Computed values

Task: estimate the r2SCAN+rVV10 result for C15H9BrClN2O3Re (P-1).
Answer: conduction-band effective mass 8.10 mₑ

Task: estimate the r2SCAN result for Sr2RhZn3Sn4 (P-4m2).
Answer: volume-normalised absorption cross-section of a small spherical particle in water over 400–700 nm 19 μm²/μm³ and volume-normalised absorption cross-section of a small spherical particle in water over 700–1350 nm 6.5 μm²/μm³